DFT results

compound, functional, remark, result
R-3m B6P(01-12) on F-43m AlP(110), r2SCAN+rVV10 with HSE06 band edges, -, valence-band offset (B6P minus AlP) -0.20 eV; conduction-band offset (B6P minus AlP) 0.74 eV
orthorhombic zinc orthostannate (101) [spinel (111)]/hexagonal molybdenum disulfide (0001) heterojunction, r2SCAN+rVV10 with HSE06 band edges, -, valence-band offset (Zn2SnO4 minus MoS2) -0.17 eV; conduction-band offset (Zn2SnO4 minus MoS2) 1.20 eV
cubic aluminum arsenide (110)/tetragonal AlInAs2 (112) [zincblende (110)] heterojunction, r2SCAN+rVV10, not checked against measurements, valence-band offset (AlAs minus AlInAs2) -0.47 eV; conduction-band offset (AlAs minus AlInAs2) 0.07 eV
tetragonal magnesium fluoride (110)/cubic cadmium sulfide (110) heterojunction, r2SCAN+rVV10 with HSE06 band edges, -, valence-band offset (MgF2 minus CdS) -4.84 eV; conduction-band offset (MgF2 minus CdS) 2.69 eV